r2SCAN predicts that InAlP2 (P-4m2) with Ge on 12.5% of the Al sites (1.4×10²¹ cm⁻³) (ordered alloy, periodic array of neutral dopants, at the undoped r2SCAN lattice, no spin-orbit coupling) (remark: not checked against measurements) has a theoretical mean energy of the minority-spin Ge s level in the gap (above the valence band edge) of 1.88 eV, a theoretical bottom of the minority-spin Ge s level in the gap (above the valence band edge) of 1.63 eV, a theoretical top of the minority-spin Ge s level in the gap (above the valence band edge) of 2.01 eV, a filling of the minority-spin Ge s level in the gap of 5 % and a share on Ge of the minority-spin Ge s level in the gap of 27 %.